{"formula": "cyclo[CCH2CHCHCHCHCHCH]* → cyclo[CCH2CCHCHCHCHCH]* + H* on Si-terminated PtSi(011) (b < a < c)", "xc": "r2SCAN+rVV10//rev-vdW-DF2", "remark": "the same calculation in rev-vdW-DF2 missed its lab check", "intrinsic activation energy of the surface step, from the adsorbed reactant [eV]": 1.66}
{"formula": "on Mo(321), the step BH2OC(CH3)(CHC(CH3)(O))(a) → acac(a) + BH2(a)", "case": "acac: acetylacetonate", "xc": "RPBE//rev-vdW-DF2", "intrinsic activation energy of the surface step, from the adsorbed reactant [eV]": 0.50, "saddle-point energy with respect to the gaseous reactant [eV]": -1.34}
{"formula": "RhO(CH2CHCHCH2)(ads) → RhO(ads) + CH2CHCHCH2(ads) on Rh(211)", "xc": "r2SCAN+rVV10//rev-vdW-DF2", "remark": "the same calculation in rev-vdW-DF2 missed its lab check; the slab's lower magnetic state isn't used", "intrinsic activation energy of the surface step, from the adsorbed reactant [eV]": 0.39}
{"formula": "the reaction SiHBr3* → SiBr3* + H* on Si-terminated TaSi2(10-12)", "xc": "rev-vdW-DF2", "remark": "this method missed its lab check; the saddle is mainly another motion than the bond's breaking", "intrinsic activation energy of the surface step, from the adsorbed reactant [eV]": 0.08, "saddle-point energy with respect to the gaseous reactant [eV]": -0.42}
{"formula": "reaction TaCp(CO)* → Ta(Cp)* + CO* on Al-terminated Al3Ta(110)", "xc": "RPBE//rev-vdW-DF2", "remark": "a much lower path may exist; an earlier saddle may be higher", "intrinsic activation energy of the surface step, from the adsorbed reactant [eV]": 1.67}
{"formula": "splitting of SiH3SiHSiH3* into SiH3SiH* and SiH3* on the Mo3Si(110) surface with silicon as the outermost layer", "xc": "rev-vdW-DF2", "remark": "this method missed its lab check; an adsorbate has partly split", "intrinsic activation energy of the surface step, from the adsorbed reactant [eV]": 0.39}
{"formula": "CH3NCH2(ads) → CH3NCH(ads) + H(ads) on Si-terminated NiSi2(111)", "xc": "r2SCAN+rVV10//rev-vdW-DF2", "remark": "the same calculation in rev-vdW-DF2 missed its lab check", "intrinsic activation energy of the surface step, from the adsorbed reactant [eV]": 0.91, "saddle-point energy with respect to the gaseous reactant [eV]": -0.59}
{"formula": "reaction Al(N(CH3)2)2(acac)* → Al(N(CH3)2)2* + acac* on Al-terminated θ-CuAl2(001)", "case": "acac: acetylacetonate", "xc": "RPBE//rev-vdW-DF2", "remark": "the surface itself rearranges; DFT didn't follow the whole path", "intrinsic activation energy of the surface step, from the adsorbed reactant [eV]": 1.23, "saddle-point energy with respect to the gaseous reactant [eV]": 0.60}